{"compound": "transition state in the aqueous cleavage of the Si-H bond of SiH2(SiH3)-H (a cluster model of silicon) by HF", "system": "3 further explicit waters, etchant at 1 mol/L, direct path with no adduct; at this point: Si-F forms, Si-H breaks and 4 H transfers", "method": "B3LYP-D4/C-PCM", "Si–H distance to the leaving group [Å]": 1.729, "unsigned wavenumber of the imaginary mode [1/cm]": 802, "bond-forming Si–F distance [Å]": 1.764, "angle of the bond being formed to the leaving-group bond [deg]": 177}